Simulation summary

## copper(II) sulfate, two-dimensional structure
HISS results
calculated occupied-unoccupied gap: 4.552 eV
highest spin magnetic moment among all atomic sites: 0.789 μB

## MoNiAs (P-62m)
PBEsol results
lowest Γ-point phonon frequency excluding acoustic modes (imaginary reported as negative): 140.0 cm⁻¹

## Zn₂SeTe (No. 121)
PET-OMAD-S (machine-learned potential) results
incompressibility: 54 GPa

## Ga₃AlP₂As₂ (No. 42), tin replacing phosphorus (Sn_P), 1 in 8
HSE06 results
calculated largest Eg near the Fermi energy: 1.153 eV
calculated occupied-unoccupied gap: 0.000 eV